Simulation summary

At the revTPSS level, MgCu2GeTeSe3 (Cm, no. 8) (remark: doubtful: it includes the strain energy of another functional's geometry) shows an energy relative to the composition-weighted average of MgCu2GeSe4 and MgCu2GeTe4 in their I-42m forms of 8.158 meV/atom.

At the HSE06 level, MgCu2GeTe2Se2 (Fmm2) shows an energy relative to the composition-weighted average of MgCu2GeSe4 and MgCu2GeTe4 in their I-42m forms of 18.18 meV/atom.